First-principles data

formula & space group & method & remark & ΔH$_{f}$ [eV per atom] \\
\hline
C1 Sn1 Ta1 Zr1 & P3m1, No. 156 & AM05 & doubtful: it includes the strain energy of another functional's geometry & -0.66 \\
Pd2 Se3 Sn1 Te3 & P3m1, No. 156 & r2SCAN+D3(BJ) & doubtful: it includes the strain energy of another functional's geometry & -0.29 \\